Simulation summary

compound	symmetry	functional	remark	energy of formation [eV/atom]
Mg-Sn compound Mg₇Sn	P6̄m2	LAK	doubtful: it includes the strain energy of another functional's geometry	0.00
Mn-Fe-Ni compound MnFeNi₂	Pmmm	optB86b-vdW	doubtful: it includes the strain energy of another functional's geometry	-0.04
HfZr2TaO8	Amm2	GGA-PBE	-	-3.10
PVS2Se2	P3m1	LDA	doubtful: it includes the strain energy of another functional's geometry	-0.38